First-principles data

Compound  Symmetry  Case  Theory  Remark  Result
alpha-Ga2O3  R-3c  Cr on Ga's site, neutral, 3 unpaired electrons, 1e20 defects/cm³  PBEsol (partly with r2SCAN force constants) + T-matrix and Boltzmann transport  the same calculation in r2SCAN missed its lab check; leaves out scattering by the defect's spin or reorientation  in-plane (⊥ c) lattice thermal conductivity at 300 K 14.7 W m-1 K-1; lattice thermal conductivity along the c axis at 300 K 15.3 W m-1 K-1
3C-SiC  F-43m, No. 216  Li on the C site (Li_C), defect charge +1, 2S = 2, off-center Li (vacancy-interstitial-like geometry), n_def = 1×10²⁰ cm⁻³, phonon-carrier scattering not included  HSE06 (partly with r2SCAN force constants) + T-matrix and Boltzmann transport  the same calculation in r2SCAN missed its lab check on dopants that give free carriers; leaves out scattering by the defect's spin or reorientation; may not be converged in the phonon mesh; from a small supercell, whose images affect the defect strongly; rough, as a distortion around the defect is nearly unstable  lattice thermal conductivity κL at 300 K in the mass-only approximation for defect scattering 533 W m-1 K-1